## Si(100)-(2×1) with every dimer capped by one OH and one H, the OH groups aligned on one side of the row, C atom (in C5H2F6O2; bonded to 2 C and O) of reacted hexafluoroacetylacetone (enol) (inserted into a surface Si-Si bond), 0.85 nm⁻² coverage
r2SCAN+rVV10 results
remark: other products may be lower
smallest bond length d(C–C): 1.33 angstrom
max. C-C bond distance: 1.51 angstrom
bond length d(C-O): 1.35 angstrom
height above the topmost non-hydrogen atom of the adsorbate-free surface: 1.6 angstrom

## TiN(100) (clean surface), C atom (bonded to 2 C and O, and to Ti of the surface) of intact adsorbed hexafluoroacetylacetone (enol), 0.86 nm⁻² coverage
r2SCAN+rVV10 results
remark: at best metastable, as a reacted form is lower
smallest bond length d(C–C): 1.46 angstrom
max. C-C bond distance: 1.50 angstrom
bond length d(C-O): 1.47 angstrom
interatomic distance of the C-Ti bond (adsorbate to substrate): 2.33 angstrom
height above the topmost non-hydrogen atom of the adsorbate-free surface: 2.1 angstrom